Within ωB97M-V//ωB97X-D3(BJ), gaseous SiF(NH2) (name: amidofluorosilicon) is found to have a proportion of Si 3s character in the vertically ionised molecular orbital of 46 %, a proportion of Si 3p character in the vertically ionised molecular orbital of 29 %, a proportion of F 2p character in the vertically ionised molecular orbital of 9 %, a proportion of N 2p character in the vertically ionised molecular orbital of 7 % and an RMS radius of the vertically ionized orbital of 1.5 Å.
Within ωB97M-V//ωB97X-D3(BJ), gaseous Si(NMe2)(OH) (name: (dimethylamido)(hydroxo)silicon) is found to have a proportion of Si 3s character in the vertically ionised molecular orbital of 39 %, a proportion of Si 3p character in the vertically ionised molecular orbital of 33 %, a proportion of O 2p character in the vertically ionised molecular orbital of 13 %, a proportion of N 2p character in the vertically ionised molecular orbital of 5 % and an RMS radius of the vertically ionized orbital of 1.6 Å.
Within ωB97M-V//ωB97X-D3(BJ), gaseous SiF3 (name: silicon trifluoride) is found to have a proportion of Si 3s character in the vertically ionised molecular orbital of 41 %, a proportion of Si 3p character in the vertically ionised molecular orbital of 28 %, a proportion of F 2p character in the vertically ionised molecular orbital of 24 %, a hole-orbital weight outside the occupied free-atom shells (vertical ionization) of 6 % and an RMS radius of the vertically ionized orbital of 1.4 Å.
Within ωB97M-V//ωB97X-D3(BJ), gaseous SiCl(OEt) (name: chloro(ethoxo)silicon) is found to have a proportion of Si 3s character in the vertically ionised molecular orbital of 39 %, a proportion of Si 3p character in the vertically ionised molecular orbital of 26 %, a proportion of Cl 3p character in the vertically ionised molecular orbital of 24 % and an RMS radius of the vertically ionized orbital of 1.8 Å.
gaseous SiF2(NH2) (name: amidodifluorosilicon) was studied in ωB97M-V//ωB97X-D3(BJ), where its proportion of Si 3s character in the vertically ionised molecular orbital equals 33 %, its proportion of Si 3p character in the vertically ionised molecular orbital equals 28 %, its proportion of N 2p character in the vertically ionised molecular orbital equals 18 %, its proportion of F 2p character in the vertically ionised molecular orbital equals 12 %, its hole-orbital weight outside the occupied free-atom shells (vertical ionization) equals 6 % and its RMS radius of the vertically ionized orbital equals 1.6 Å.
Within ωB97M-V//ωB97X-D3(BJ), gaseous SiF2(OEt) (name: ethoxodifluorosilicon) is found to have a proportion of Si 3s character in the vertically ionised molecular orbital of 35 %, a proportion of Si 3p character in the vertically ionised molecular orbital of 28 %, a proportion of O 2p character in the vertically ionised molecular orbital of 14 %, a proportion of F 2p character in the vertically ionised molecular orbital of 13 %, a hole-orbital weight outside the occupied free-atom shells (vertical ionization) of 7 % and an RMS radius of the vertically ionized orbital of 1.6 Å.
Within ωB97M-V//ωB97X-D3(BJ), gaseous Si(NH2)(OMe) (name: amido(methoxo)silicon) is found to have a proportion of Si 3s character in the vertically ionised molecular orbital of 38 %, a proportion of Si 3p character in the vertically ionised molecular orbital of 30 %, a proportion of O 2p character in the vertically ionised molecular orbital of 17 %, a proportion of N 2p character in the vertically ionised molecular orbital of 4 %, a proportion of H 1s character in the vertically ionised molecular orbital of 4 % and an RMS radius of the vertically ionized orbital of 1.6 Å.